compound  system  method  remark  result
amorphous InGaZnO4 cooled from the melt at 3 K/ps  Zn atom (bonded to 4 O at 1.87 to 2.06 Å), sample 6, generated by quenching, no defect introduced  HSE06 on r²SCAN geometries  such values missed their lab check; a learned potential made the glass  C_Q (e²qQ/h) of ⁶⁷Zn 20.9 MHz
amorphous oxide with a metal composition of In:Ga:Zn = 1:2:1  Zn atom (with a share of the trapped electrons; neighbours O at 1.93, 2.00 and 2.05 Å; nearest metal Zn at 2.53 Å; 3.89 Å from the defect) at interstitial H (charge -1; as a hydroxyl; nearest metals Ga at 2.5 Å, In at 2.7 Å, In at 3.0 Å, Ga at 3.1 Å and Zn at 3.1 Å)  LAK on r²SCAN geometries  such values missed their lab check; a learned potential made the glass; it may ionize in a larger cell; metals trap two of the electrons, and in HSE06 such forms are almost never as stable as charge +1  C_Q (e²qQ/h) of ⁶⁷Zn -14.3 MHz; η (EFG) 0.82
reaction Ru(PhEt)(chd)* → Ru(cyclo[C(CH2CH2)CHCHCHCHCH])(chd)* + H* on Ru(10-15) precovered with 1.2 PhEt per nm²  1.69 nm² cell, PhEt: ethylbenzene, chd: 1,3-cyclohexadiene  rev-vdW-DF2  this method missed its lab check on clean surfaces' barriers  energy of the activated complex relative to the reactant in the gas phase -4.34 eV; ΔE_TS relative to the clean surface (gas-phase reference for both) 0.69 eV
Ti(CH3)Cl3* on Si/Ti-terminated Ti5Si3(0001)  -  optB88-vdW//rev-vdW-DF2  the same calculation in rev-vdW-DF2 missed its lab check on binding energies; the program warned about an electronic state; some starts fell apart, so it may be short-lived  ΔG_ads (harmonic approximation, 200 °C, 10 Pa) -1.37 eV; ΔG_ads (harmonic approximation, 300 °C, 10 Pa) -1.08 eV; ΔG_ads (harmonic approximation, 400 °C, 10 Pa) -0.80 eV
amorphous Ga2O3  O atom (bonded to 3 Ga; 2.83 Å from the defect) at an O vacancy holding one H (charge +1; as H on metal; the missing O was bonded to 3 Ga; nearest metals Ga at 1.7 Å, Ga at 2.1 Å, Ga at 2.3 Å, Ga at 3.3 Å and Ga at 3.3 Å)  HSE06 on r²SCAN geometries  such values missed their lab check; a learned potential made the glass  nuclear quadrupole coupling constant C_Q of ¹⁷O 6.33 MHz
β-ZrF4(100)  reaction Zr* + 4 F* + en(g) → Zr vacancy + ZrF4(en)(g) (en = ethylenediamine) at a top Zr atom (originally bonded to 6 F), 1.54 nm² cell  rev-vdW-DF2//r²SCAN+rVV10  not checked against measurements  overall reaction energy per atom removed 0.88 eV
the reaction H2* + Cl* → HCl* + H* on Si-terminated MnP-type RhSi(011) (axes b < a < c) precovered with 8.8 Cl per nm²  1.58 nm² cell  rev-vdW-DF2  this method missed its lab check on clean surfaces' barriers  activation energy E_a (reference: reactants adsorbed separately) 0.69 eV; transition-state energy relative to the separately adsorbed products 0.65 eV
amorphous Ga-Zn oxide (Ga:Zn = 2:1)  Zn atom (bonded to 5 O; to 6 O without the defect; 3.70 Å from the defect) at interstitial H (charge -1; as a hydroxyl; nearest metals Ga at 2.4 Å, Zn at 2.5 Å, Zn at 2.6 Å, Zn at 2.6 Å and Ga at 2.7 Å)  r2SCAN  not checked against measurements; a learned potential made the glass; metals trap two of the electrons; includes a lasting rearrangement of the glass; without the cell's charged background, about 0.2 eV higher per unit of positive charge; with the core hole its sign may differ  Zn 1s binding energy shift without final-state effects, relative to the Zn average in the defect-free film -0.31 eV; initial-state Zn 1s core-level binding energy shift relative to the same atom in the defect-free structure 0.09 eV